LiCdBr3 in C2/m / r2SCAN+D3(BJ) (remark: doubtful) / harmonic mean of the directional hole effective masses 1.085 m_e
monoclinic MgPbAsO4F in C2/c / DFT-PBEsol / harmonic mean of the directional hole effective masses 1.780 m_e
CdPb2ZnO4 in Imm2, at 7.5 GPa / DFT-PBEsol / harmonic mean of the directional hole effective masses 0.478 m_e
hexagonal CuLiSe in P63/mmc / DFT-r2SCAN / harmonic mean of the directional hole effective masses 0.234 m_e / VRH shear modulus G 15.42 GPa / modulus of elasticity (Hill average) 41.90 GPa / stiffness matrix element C11 129.1 GPa / stiffness matrix element C12 91.36 GPa
rhombohedral C4F6 in R-3m, pressure: 4.5 GPa / r2SCAN+D3(BJ) (remark: doubtful) / harmonic mean of the directional hole effective masses 5.198 m_e
C2I4O2Pt2 in C2/c, -1.6% biaxial strain in the (010) plane / rVV10 (remark: doubtful) / harmonic mean of the directional hole effective masses 1.932 m_e
monoclinic LuAlLa2O6 in Pm, ε = +2% along [001], all other strain components zero / WC (remark: doubtful) / harmonic mean of the directional hole effective masses 2.961 m_e
InTeBr in C2/m / TPSS / harmonic mean of the directional hole effective masses 0.724 m_e
orthorhombic GeClF3 in Cmc21, pressure: 3 GPa / r2SCAN+rVV10 (remark: doubtful) / harmonic mean of the directional hole effective masses 2.631 m_e
monoclinic AlIn2YN4 in C2/m / DFT-r2SCAN / harmonic mean of the directional hole effective masses 0.476 m_e
orthorhombic SnGe2SiO8 in Cmmm, ε = +1.6% along [010], all other strain components zero / mBJ / harmonic mean of the directional hole effective masses 1.832 m_e
monoclinic benzene (C6H6) in P21/c / r2SCAN+D4 (remark: doubtful) / harmonic mean of the directional hole effective masses 3.918 m_e